Computed values

* potassium ferrate(V) (space group Pnma, No. 62): r2SCAN+U electron mass (along b) 7.1 m_e, electron mass (along c) 46 m_e
* Sc$_2$Au$_{17}$ (space group R$\bar{3}$m, No. 166): DFT-r2SCAN field gradient Vzz (Sc) 1.27 ×10²¹ V/m², field gradient's asymmetry (Sc) 0.00, quadrupole coupling size (Sc) 6.76 MHz, highest NQR line (Sc) 1.45 MHz
* C4H4ClN3 (space group Cmce): DFT-HSE06 calculated least direct gap 3.39 eV, calculated band gap with spin-orbit coupling 3.39 eV
* YIn$_2$PuSe$_4$ (space group P2/m, No. 10): r2SCAN+rVV10 sizes of spin moments (with spin-orbit coupling, Pu) 4.66 μB
* AgIn$_6$Ga$_2$ (space group C2/m, No. 12): DFT-r2SCAN electrons per atom (filled shells, Ag 4d) 9.7, band centre from the Fermi level (filled shells, Ag 4d) -5.35 eV, electrons per atom (filled shells, In 5s) 1.3, band centre from the Fermi level (filled shells, In 5s) -4.60 eV, electrons per atom (filled shells, In 5p) 1.7, band centre from the Fermi level (filled shells, In 5p) -3.64 eV
* Y4N2S3 (space group C2/m): DFT-HSE06 calculated band gap 2.34 eV
* Ba$_3$Fe$_2$ZrO$_9$ (space group P$\bar{3}$m1, No. 164): DFT-HSE06 calculated band gap 0.00 eV
* BaCaAg2 (space group P4/mmm): DFT-r2SCAN field gradient Vzz (Ba) -5.99 ×10²¹ V/m², field gradient's asymmetry (Ba) 0.00, quadrupole coupling size (Ba) 34.2 MHz, highest NQR line (Ba) 17.1 MHz, field gradient Vzz (Ca) 2.69 ×10²¹ V/m², field gradient's asymmetry (Ca) 0.00
* BaAcON (space group Pca21): r2SCAN+rVV10 quadrupole coupling size (N) 0.494 MHz, highest NQR line (N) 0.391 MHz
* C16H14FeN6S4 (space group P-1): r2SCAN+rVV10 magnetic moment 0.10 μB per atom
* Na$_4$Au$_2$BiSb (space group Amm2, No. 38): r2SCAN+rVV10 shifted to the HSE06 gap refractive index at 589 nm (along a) 2.94, refractive index at 589 nm (along b) 3.46, refractive index at 589 nm (along c) 4.61
* LiBaLuO$_3$ (space group Cmcm, No. 63): DFT-r2SCAN quadrupole coupling size (Ba) 58.6 MHz, highest NQR line (Ba) 29.7 MHz, field gradient Vzz (Lu) 14.5 ×10²¹ V/m², field gradient's asymmetry (Lu) 0.17, quadrupole coupling size (Lu) 1224 MHz, highest NQR line (Lu) 261 MHz
* Pd$_{12}$Pt$_3$Au (space group P4/mmm, No. 123): DFT-r2SCAN magnetisation 0.26 T, spin polarisation at Fermi level -44 %
* CdAlBO4 (space group I-4): DFT-r2SCAN electron mass (in the ab plane) 0.45 m_e, electron mass (along c) 0.46 m_e
* Cs$_2$SnIBr$_3$ (space group I4mm, No. 107): DFT-HSE06 calculated least direct gap 1.53 eV, calculated band gap with spin-orbit coupling 1.34 eV, calculated least direct gap with spin-orbit coupling 1.34 eV
* Ca2Sb (space group I4/mmm): DFT-HSE06 calculated least direct gap 0.62 eV, calculated band gap with spin-orbit coupling 0.43 eV, calculated least direct gap with spin-orbit coupling 0.62 eV